CdHg2Zn2Te5 (R3m) | vdW-DF2 | average volume per atom 37.2 Å³ per atom
CaCo2Sn2 (I4/mmm) | PBEsol | formation enthalpy -0.21 eV atom⁻¹
Hf3Zr3CoSb2 (P-62m) | SG4 | bulk modulus K 132 GPa
SrSn2NiF8 (P2/m) | HSE06 | electron effective mass m* 0.68 m₀
HfTiRuFe (P4mm) | PBEsol | average volume per atom 14.5 Å³ per atom
HfZrTiNi4As3P (Pm), -2% biaxial strain in the (001) plane | MACE-MPA-0 (machine-learned potential) | E_strained − E_unstrained 8.877 meV atom⁻¹ | average in-plane normal stress (+ tensile, − compressive) -4.727 GPa
VSn4Te10 (P-3m1) | LDA | magnetic moment per atom 0.12 μ_B/atom
LaFe2Zn2C (P4/mmm) | PET-OMat-S (machine-learned potential) (remark: without LO-TO splitting) | highest-frequency Γ mode without LO–TO splitting 489 cm^-1
Ni5LiP (P4/mmm), uniaxially strained by +4.5% along [110] | r2SCAN+rVV10 | magnetic moment per atom 0.18 μ_B/atom
LiAgSr2Te2F2 (P-4m2) | PET-MAD-S 1.6 (machine-learned potential) | average volume per atom 22.5 Å³ per atom
Cs2CaClI3 (Immm) | PET-OMat-S (machine-learned potential) | formation enthalpy -1.90 eV atom⁻¹
MgAg2GeSe4 (Aem2) | BEEF-vdW (remark: doubtful: it includes the strain energy of another functional's geometry) | formation enthalpy -0.38 eV atom⁻¹
AlSeCl (Pmmn), at 1.5 GPa | rev-vdW-DF2 | average volume per atom 20.8 Å³ per atom
Mg2HfGeO6 (R3), uniaxially strained by +3.6% along [0001] | HSE06 | average volume per atom 10.7 Å³ per atom
CoNiAs (P4/nmm) | PBEsol | frequency of the lowest Γ-point optical mode (negative values denote imaginary frequencies) 84.89 cm^-1
BaCa2Sn (Cmcm), -0.8% biaxial strain in the (001) plane | r2SCAN | lattice constant a 5.128 angstrom | unit cell dimension b 13.47 angstrom | cell parameter along the c axis 9.215 angstrom | crystallographic density Dx 3.507 g cm⁻³ | mean nearest-neighbour (NN) spacing 3.392 angstrom | minimum first-shell distance around Ca 3.263 angstrom